First-principles data

LiNbO3-type ZnTiO3 [R3c], Pd substituting for Ti, 1 in 8
functional: rev-vdW-DF2
computed largest energy gap near the Fermi level: 1.685 eV
computed energy gap between occupied and unoccupied states: 1.685 eV
experiment: undoped ZnTiO3 (R-3): band gap 3.06 eV

Cd3HgO4 [Pmn21], (110) slab, 9.6 Å film
functional: HISS
electron affinity: 5.08 eV